DFT results

CuInSeS [#1] | PET-OMat-S+D3(BJ) (machine-learned potential) | energy of formation: -0.43 eV per atom
Sc4Ag2InAl [#166] | GGA-PBEsol | energy of formation: -0.40 eV per atom
TaNb2Se6H3 [Cm] | DFT-LDA | energy of formation: -0.84 eV per atom
LaCu2GaGe [#129] | HSE06 hybrid DFT | energy of formation: -0.58 eV per atom
Sr2PdTeO6 [C2/m] | MACE-MPA-0 (machine-learned potential) | energy of formation: -1.93 eV per atom
CsIn3 [#119] | r2SCAN meta-GGA | energy of formation: -0.29 eV per atom
Pt4Ag5 [#139] | HSE06 hybrid DFT (remark: doubtful: it includes the strain energy of another functional's geometry) | energy of formation: 0.00 eV per atom
InLaGa [#189] | SCAN (remark: doubtful: it includes the strain energy of another functional's geometry) | energy of formation: -0.70 eV per atom